{"formula": "Si3N4 in non-crystalline form", "case": "reaction Si-N + NH3 → Si-NH2 + H-N of one molecule with one Si-N bond, local geometry of one site picked for low-energy transition and final states: 1.65 Å bond from the attacked Si (4 N ligands) to the leaving N (bound to 3 Si, angles to the bond 118° and 132°)", "xc": "rev-vdW-DF2 on r²SCAN+rVV10 geometries", "remark": "barely checked against measurements; a learned potential made the glass; probably about 0.2 eV too low, to judge by coupled cluster on molecules; the attacked bond doesn't fully break", "saddle-point energy (isolated molecule + pristine glass taken as zero) [eV]": 0.63, "E_a (from the molecule's lowest state next to the bond) [eV]": 1.30}
{"formula": "bare W(110)", "case": "reaction Hf(NEtMe)4 → C12H31HfN4* + H* (by C-H scission; Hf(NEtMe)4 = tetrakis(ethylmethylamido)hafnium) at a full inhibitor layer of bis(dimethylamino)dimethylsilane (bound by SiMe2(NMe2)2 → SiC4H12N* + C2H6N*; 1.3 per nm²), 1.48 nm² cell", "xc": "r²SCAN+rVV10", "remark": "not checked against measurements; an unconfirmed saddle", "transition-state energy referenced to the reactants at infinite separation [eV]": 0.84, "activation barrier from the adsorbed state [eV]": 1.68, "ΔE‡ shift of the TS level by the inhibitor (inhibited − uninhibited, best site on each) [eV]": 4.25}